Computed values

Compound & Symmetry & experiment & Functional & Remark & Formation energy per atom [eV atom⁻¹] \\
\hline
zinc-blende InP & F-43m & formation enthalpy = -88.7 kJ/mol (298 K) & LDA & - & -0.22 \\
FeCoB & Ima2 & - & PET-OMat-S (machine-learned potential) & - & -0.29 \\
Lu3ScS4 & Pm-3m & - & SevenNet-0 (machine-learned potential) & - & -1.89 \\
Na$_3$Fe$_3$GeO$_8$ & P2/m & - & GGA-PBEsol & - & -1.52 \\
Nb$_3$TaCN$_3$ & Pmm2 & - & optB88-vdW & doubtful: it includes the strain energy of another functional's geometry & -1.08 \\
Al$_6$Se$_7$ & P2$_1$/m & - & SevenNet-0 (machine-learned potential) & - & -0.63 \\
EuAu$_2$Al$_2$ & P4/nmm & - & PBE+U & - & -0.66 \\
MgCu$_2$SiO$_4$ & P$\bar{3}$m1 & - & GGA-PBE & - & -1.30 \\